Calculated properties

o-Hf0.5Zr0.5O2(100) on a-Al2O3, O atom (bonded to 2 Al at 1.84 to 1.99 Å, 1 Zr at 2.13 Å and 1 Hf at 2.25 Å; at the interface) in a stack | HSE06 ΔSCF (remark: atoms' shifts narrowly missed their lab check; one small model of the interface; the alloy is an ordered stand-in) | ΔE_B(O 1s) relative to the average in the orthorhombic Hf0.5Zr0.5O2 interior 0.95 eV
α-Al2O3 [R-3c], Ga on Al's site next to a vacancy of Al, charge -3, atom: O with 3 Al at 1.76 to 1.85 Å, 2.1 Å from the defect | HSE06 ΔSCF on r2SCAN geometries (remark: such values missed their lab check) | O 1s core-electron binding energy shift (ΔCEBE) relative to the pristine lattice -2.02 eV
anatase (titanium dioxide), vacant Ti site, charge -4, atom: O with 2 Ti at 1.81 to 1.83 Å, 2.0 Å from the defect | HSE06 ΔSCF on r2SCAN geometries (remark: such values missed their lab check) | O 1s core-electron binding energy shift (ΔCEBE) relative to the pristine lattice -0.81 eV
amorphous InGaZnO4, O atom (neighbours Ga at 1.82 Å (which has 4 O), Zn at 1.93 Å (4 O), In at 2.11 Å (5 O)), defect-free, melt-quenched sample 4 | LAK ΔSCF on r2SCAN geometries (remark: not checked against measurements; a learned potential made the glass) | ΔBE(O 1s) relative to the O mean in the defect-free film -0.07 eV
amorphous oxide with a metal composition of In:Ga:Zn = 3:1:2, O atom (of a hydroxyl; neighbours Ga at 1.94 Å (which has 5 O), In at 2.26 Å (7 O); H at 0.975 Å; 0.97 Å from the defect) at interstitial H (charge -1; as a hydroxyl; nearest metals Ga at 2.4 Å, In at 2.6 Å, Zn at 2.7 Å, In at 2.7 Å and In at 2.9 Å) | r2SCAN ΔSCF (remark: a learned potential made the glass; metals trap two of the electrons, and in HSE06 such forms are almost never as stable as charge +1; includes a lasting rearrangement of the glass; without the cell's charged background, about 0.2 eV higher per unit of positive charge) | ΔBE(O 1s) relative to the O mean in the defect-free film 1.42 eV
amorphous oxide with a metal composition of In:Ga:Zn = 2:2:1, O atom (neighbours Ga at 1.90 Å (which has 3 O), In at 2.14 Å (5 O), In at 2.14 Å (5 O); 2.89 Å from the defect) at interstitial H (charge -1; as H on metal; nearest metals Ga at 1.6 Å, In at 2.5 Å, Zn at 3.3 Å, Zn at 3.3 Å and In at 3.3 Å) | r2SCAN ΔSCF (remark: not checked against measurements; a learned potential made the glass; usually not the lowest form at this charge; without the cell's charged background, about 0.2 eV higher per unit of positive charge) | ΔBE(O 1s) relative to the O mean in the defect-free film -0.41 eV
bare (010) surface of NiSi (space group Pnma, b < a and b < c), O atom (bonded to O, and to Si of the surface; one of 2 alike) of intact adsorbed O2, surface coverage 0.89 nm⁻² | r2SCAN ΔSCF on r2SCAN+rVV10 geometries (remark: not checked against measurements; the thin slab distorts; the surface is metastable, as it has a lower form; at best metastable, as a reacted form is lower) | O 1s BE shift from O with 2 bonded H neighbors in H2O vapor (WF of the adsorbate-free surface added) -4.31 eV | O 1s BE shift due to initial-state effects, relative to O with bonds to 2 H in H2O vapor, with the adsorbate-free surface's WF added 1.61 eV | screening contribution to the O 1s binding energy shift with respect to O bound to 2 H in gaseous H2O, with the work function of the adsorbate-free surface added -5.92 eV
all-amorphous HfO2-on-In3GaZn2O8 stack, O atom (bonded to 1 Ga at 1.91 Å, 1 In at 2.16 Å and 1 Hf at 2.27 Å; 2.9 Å from the defect's centre; 2.1 Å into the amorphous In3GaZn2O8 from the interface) at N on O's site with added H (charge 0; 2.4 Å into the amorphous In3GaZn2O8 from the interface) in a stack | r2SCAN ΔSCF on HSE06 geometries (remark: atoms' shifts narrowly missed their lab check; one small model of the interface; a lower structure may be missing) | O 1s core-level shift with respect to the mean binding energy in the interior of a-In3GaZn2O8 without the defect -0.15 eV
bare β-Ga2O3 (010) surface, O atom (in C2H3O2; bonded to C, and to Ga of the surface; one of 2 alike) of reacted acetic acid (split into C2H3O2 (on Ga) and H (on O)), surface coverage 0.73 nm⁻² | r2SCAN ΔSCF on r2SCAN+rVV10 geometries (remark: not checked against measurements; the surface is metastable, as it has a lower form; other products may be lower) | O 1s core-level shift (CLS) from the line of O bound to C in gas-phase AcOH 0.38 eV | initial-state contribution to the O 1s core-level shift relative to O bonded to C in gas-phase AcOH 2.03 eV | core-hole screening part of the O 1s CLS relative to O bonded to C in an isolated AcOH molecule -1.65 eV
amorphous In-Ga-Zn oxide (In:Ga:Zn = 1:1:2), O atom (neighbours Zn at 1.83 Å (which has 3 O), Ga at 1.85 Å (4 O), Zn at 1.95 Å (5 O); 3.48 Å from the defect) at an O vacancy (charge +2; the missing O was bonded to 1 Ga and 2 Zn; nearest metals Zn at 2.4 Å, Zn at 2.5 Å, Ga at 3.0 Å, Zn at 3.6 Å and Zn at 3.6 Å) | LAK ΔSCF on r2SCAN geometries (remark: not checked against measurements; a learned potential made the glass; without the cell's charged background, about 0.2 eV higher per unit of positive charge) | ΔBE(O 1s) relative to the O mean in the defect-free film -0.08 eV
hydroxylated α-cristobalite SiO2(101) (single silanols, 4.9 OH/nm²), O atom (in C6H20Hf2N3O3; bonded to 2 Hf) of the adsorbed product of the step Hf-O-H* + Hf(NMe2)4 → Hf-O-Hf(NMe2)3* + HNMe2 (earlier: HfCl4 binds at O-H and loses Cl as HCl, then H2O replaces the grafted group's Cl with OH, releasing HCl (three times)), surface coverage 0.61 nm⁻² | HSE06 ΔSCF on r2SCAN+rVV10 geometries (remark: not checked against measurements; the product may have lower forms) | ΔBE(O 1s) vs. gas-phase H2O (reference O bonded to 2 H) -4.39 eV
amorphous In2O3, hydroxyl's O at an O vacancy holding two H (charge +2) | r2SCAN ΔSCF (remark: a learned potential made the glass; without the cell's charged background, about 0.2 eV higher per unit of positive charge) | avg. ΔBE(O 1s) (4 sites, vs. mean O BE of the defect-free film) 2.13 eV | E_b(O 1s, lowest of 4 sites) − E_b(O 1s, defect-free film mean) 1.76 eV | maximum ΔE_B(O 1s) over 4 sites, referenced to the mean for O in the defect-free film 2.65 eV
W(001)/orthorhombic Hf0.5Zr0.5O2/W(001) stack with 6.0 extra O atoms per nm², O atom (bonded to 2 Hf at 2.06 to 2.21 Å and 2 Zr at 2.22 to 2.66 Å; 2.1 Å from the defect's centre; 4.0 Å into the orthorhombic Hf0.5Zr0.5O2 from the electrode's outer plane that the polarization points away from) at an O vacancy (3.9 Å into the orthorhombic Hf0.5Zr0.5O2 from the electrode's outer plane that the polarization points away from) in a stack | LAK ΔSCF on r2SCAN geometries (remark: atoms' shifts narrowly missed their lab check; one small model of the interface; the stack has a lower, rebuilt form; includes a wider rearrangement of the stack) | ΔBE (O 1s, same atom, with defect minus without) 0.53 eV
all-amorphous HfO2-on-InGaZn4O7 stack, O atom (bonded to 1 In at 2.08 Å and 2 Hf at 2.08 to 2.21 Å; 1.0 Å into the amorphous HfO2 from the interface) in a stack | r2SCAN ΔSCF on HSE06 geometries (remark: atoms' shifts narrowly missed their lab check; one small model of the interface; includes this model's interface dipole) | O 1s binding energy shift relative to the average inside the amorphous InGaZn4O7 -0.81 eV
baddeleyite (zirconium dioxide), pair made of a vacant O site and a Ge atom occupying a Zr lattice site, charge +2, on the O site with 3 Zr at 2.05 to 2.16 Å, atom: O with 1 Ge at 1.85 Å and 3 Zr at 2.19 to 2.71 Å, 1.8 Å from the defect | r2SCAN ΔSCF (remark: such values missed their lab check) | O 1s XPS chemical shift vs. the equivalent site in the defect-free crystal 1.01 eV | O 1s XPS chemical shift vs. the mean of all oxygen sites in the defect-free crystal 1.23 eV | O 1s BE shift due to initial-state effects, relative to the same lattice site in the pristine bulk 1.07 eV | ΔE_B(O 1s) due to final-state effects (vs. the same site in the pristine host) -0.06 eV
o-Hf0.5Zr0.5O2(100) on a-SiO2, O atom (bonded to 2 Hf at 2.03 to 2.34 Å and 1 Zr at 2.19 Å; 2.9 Å into the orthorhombic Hf0.5Zr0.5O2 from the interface) in a stack | r2SCAN ΔSCF on HSE06 geometries (remark: atoms' shifts narrowly missed their lab check; one small model of the interface; the alloy is an ordered stand-in) | ΔE_B(O 1s) relative to the average in the orthorhombic Hf0.5Zr0.5O2 interior -0.38 eV
amorphous oxide with a metal composition of In:Ga:Zn = 2:1:1, O atom (neighbours Ga at 1.84 Å (which has 4 O), In at 2.13 Å (6 O), In at 2.19 Å (6 O); 2.58 Å from the defect) at interstitial H (charge -1; as H on metal; nearest metals In at 1.8 Å, Ga at 2.6 Å, Zn at 2.7 Å, Zn at 2.7 Å and In at 2.7 Å) | r2SCAN ΔSCF (remark: not checked against measurements; a learned potential made the glass; usually not the lowest form at this charge; includes a lasting rearrangement of the glass; without the cell's charged background, about 0.2 eV higher per unit of positive charge) | ΔBE(O 1s) relative to the O mean in the defect-free film -0.59 eV
SiO2 on Si0.75Ge0.25(001) pseudomorphic to Si, O atom (bonded to 1 Si at 1.53 Å; 0.0 Å from the defect's centre; 5.4 Å into the amorphous SiO2 from the interface) at an O dangling bond (backed by one Si) (charge -1; 5.5 Å into the amorphous SiO2 from the interface) in a stack | HSE06 ΔSCF (remark: atoms' shifts narrowly missed their lab check; one small model of the interface; the alloy is an ordered stand-in) | O 1s core-level shift with respect to the mean binding energy in the interior of a-SiO2 without the defect -5.43 eV
monoclinic ZrO2(010) sandwiched between TiN(001) electrodes with an excess of 5.5 O atoms/nm², O atom (bonded to 1 Ti at 1.91 Å and 2 Zr at 2.07 to 2.14 Å; bonded to the added Ti; 4.3 Å into the monoclinic ZrO2(010) from the electrode's outer plane) at Ti on Zr's site (3.0 Å into the monoclinic ZrO2(010) from the electrode's outer plane) in a stack | LAK ΔSCF on r2SCAN geometries (remark: atoms' shifts narrowly missed their lab check; one small model of the interface) | ΔBE (O 1s, same atom, with defect minus without) 0.11 eV
clean Pt(111) surface, O atom (bonded to 3 Pt of the surface) of the adsorbed product of the step RuO4 → RuO3* + O*, surface coverage 0.94 nm⁻² | r2SCAN ΔSCF on r2SCAN+rVV10 geometries (remark: not checked against measurements; the program warned about the relaxation's electronic state; the product may have lower forms) | ΔBE(O 1s) vs. O bonded to Ru in RuO4(g) (adsorbate-free surface work function Φ added) -3.63 eV | initial-state component of the O 1s binding energy shift with respect to O bound to Ru in gaseous RuO4, vacuum-referenced by adding the adsorbate-free surface's work function 0.11 eV | O 1s core-level shift minus its initial-state part, both relative to O bonded to Ru in gas-phase RuO4 and with the adsorbate-free surface work function added -3.74 eV
all-amorphous HfO2-on-In2O3 stack, O atom (bonded to 3 Hf at 2.06 to 2.21 Å; 1.4 Å into the amorphous HfO2 from the interface) in a stack | r2SCAN ΔSCF on HSE06 geometries (remark: atoms' shifts narrowly missed their lab check; one small model of the interface; includes this model's interface dipole) | O 1s binding energy shift relative to the average inside the amorphous In2O3 0.22 eV
Mo(110), with half a layer of O in threefold hollows (2×1), O atom (in CH3O3S; bonded to S, and to Mo of the surface) of reacted MeSO3H (split into CH3O3S (on Mo) and H (on O)), coverage 0.89 per nm² | r2SCAN ΔSCF on r2SCAN+rVV10 geometries (remark: not checked against measurements; other products may be lower) | core-level O 1s binding-energy shift (relative to O bonded to S in gaseous MeSO3H, after adding the adsorbate-free surface's work function) -0.84 eV | initial-state part of the O 1s shift (relative to O bonded to S in gaseous MeSO3H, after adding the adsorbate-free surface's work function) 1.96 eV | final-state (screening) part of the O 1s shift (relative to O bonded to S in gaseous MeSO3H, after adding the adsorbate-free surface's work function) -2.80 eV
bare Si(100) p(2×2) surface with tilted dimers, O atom (bonded to C; O-C 1.15 Å; one of 2 alike) of intact adsorbed Co(CO)3(NO), surface coverage 0.85 nm⁻² | HSE06 ΔSCF on r2SCAN+rVV10 geometries (remark: not checked against measurements; less sure, as electrons probably drifted into a level that the hole pulls down) | O 1s core-level shift (CLS) from the line of O bound to C in gas-phase Co(CO)3(NO) -2.10 eV
amorphous In-Ga-Zn oxide (In:Ga:Zn = 10:1:1), O atom (neighbours In at 2.06 Å (which has 5 O), In at 2.08 Å (4 O), In at 2.11 Å (5 O); 2.64 Å from the defect) at interstitial H (charge -1; as H on metal; nearest metals In at 1.9 Å, In at 2.2 Å, In at 2.6 Å, In at 3.2 Å and In at 3.3 Å) | r2SCAN ΔSCF (remark: not checked against measurements; a learned potential made the glass; usually not the lowest form at this charge; without the cell's charged background, about 0.2 eV higher per unit of positive charge) | ΔBE(O 1s) relative to the O mean in the defect-free film -0.38 eV
all-amorphous HfO2-on-Al2O3 stack, O atom (bonded to 1 H at 1.00 Å and 3 Hf at 2.14 to 2.34 Å; bonded to the added H; 4.2 Å into the amorphous HfO2 from the interface) at interstitial H (charge +1; 4.7 Å into the amorphous HfO2 from the interface) in a stack | r2SCAN ΔSCF on HSE06 geometries (remark: atoms' shifts narrowly missed their lab check; one small model of the interface) | O 1s core-level shift with respect to the mean binding energy in the interior of a-HfO2 without the defect 1.44 eV
amorphous oxide with a metal composition of In:Ga:Zn = 1:4:1, O atom (neighbours Ga at 1.83 Å (which has 4 O), Ga at 1.87 Å (4 O), Ga at 2.02 Å (6 O); 3.39 Å from the defect) at an O vacancy (charge +2; the missing O was bonded to 1 In and 2 Ga; nearest metals Ga at 2.6 Å, In at 2.7 Å, Ga at 3.1 Å, Ga at 3.3 Å and Zn at 3.4 Å) | LAK ΔSCF on r2SCAN geometries (remark: not checked against measurements; a learned potential made the glass; includes a lasting rearrangement of the glass; without the cell's charged background, about 0.2 eV higher per unit of positive charge) | ΔBE(O 1s) relative to the O mean in the defect-free film 0.16 eV
HfO2/SiO2/Si0.75Ge0.25(001) (channel strained to Si), O atom (bonded to 1 Si at 1.56 Å and 1 Hf at 2.01 Å with an angle of 126°; 0.1 Å into the amorphous HfO2 from the SiO2/HfO2 interface nearest the channel's upper face) in a stack | r2SCAN ΔSCF on HSE06 geometries (remark: atoms' shifts narrowly missed their lab check; one small model of the interface; the alloy is an ordered stand-in; includes this model's interface dipole) | O 1s binding energy shift with respect to the average peak position within the amorphous SiO2 on the upper surface of the channel -1.61 eV
amorphous oxide with a metal composition of In:Ga:Zn = 5:1:6, O atom (neighbours In at 2.10 Å (which has 4 O), Zn at 2.14 Å (5 O), In at 2.16 Å (5 O), Zn at 2.24 Å (5 O)), defect-free, melt-quenched sample 2 | LAK ΔSCF on r2SCAN geometries (remark: not checked against measurements; a learned potential made the glass) | ΔBE(O 1s) relative to the O mean in the defect-free film 0.06 eV
4H-silicon carbide, pair made of the O interstitial and an As atom occupying a Si lattice site, 4H polytype, charge +1, on the Si site with 4 C at 1.88 to 1.89 Å and the C site with 4 Si at 1.88 to 1.90 Å, atom: O with 1 C at 1.38 Å and 2 Si at 1.60 to 2.05 Å, part of the defect | PBEsol ΔSCF on r2SCAN geometries (remark: such values missed their lab check) | ΔE_B(O 1s) relative to O_C (q = +2) -1.44 eV
clean W(110) surface, O atom (bonded to C, and to W of the surface) of intact adsorbed CO, surface coverage 0.88 nm⁻² | r2SCAN ΔSCF on r2SCAN+rVV10 geometries (remark: not checked against measurements) | ΔBE(O 1s) vs. O bonded to C in CO(g) (adsorbate-free surface work function Φ added) -6.77 eV | initial-state component of the O 1s binding energy shift with respect to O bound to C in gaseous CO, vacuum-referenced by adding the adsorbate-free surface's work function -1.05 eV | O 1s core-level shift minus its initial-state part, both relative to O bonded to C in gas-phase CO and with the adsorbate-free surface work function added -5.72 eV
amorphous oxide with a metal composition of In:Ga:Zn = 1:3:2, O atom (neighbours Ga at 1.91 Å (which has 4 O), Ga at 1.95 Å (4 O), Zn at 2.01 Å (4 O), In at 2.29 Å (5 O); 2.62 Å from the defect) at an O vacancy (charge 0; the missing O was bonded to 2 In, 1 Ga and 1 Zn; nearest metals In at 1.4 Å, Ga at 1.6 Å, In at 2.5 Å, Zn at 2.6 Å and Ga at 3.7 Å) | r2SCAN ΔSCF (remark: not checked against measurements; a learned potential made the glass) | ΔBE(O 1s) relative to the O mean in the defect-free film 0.90 eV
amorphous In-Ga-Zn oxide (In:Ga:Zn = 3:1:1), O atom (of a hydroxyl; neighbours Ga at 1.85 Å (which has 4 O), In at 2.10 Å (5 O); H at 0.997 Å; 1.0 Å from the defect) at interstitial H (charge -1; as a hydroxyl; nearest metals Ga at 2.5 Å, In at 2.7 Å, In at 3.0 Å, In at 3.0 Å and In at 3.3 Å) | r2SCAN ΔSCF (remark: a learned potential made the glass; it may ionize in a larger cell; metals trap two of the electrons, and in HSE06 such forms are almost never as stable as charge +1; includes a lasting rearrangement of the glass; without the cell's charged background, about 0.2 eV higher per unit of positive charge) | ΔBE(O 1s) relative to the O mean in the defect-free film 1.68 eV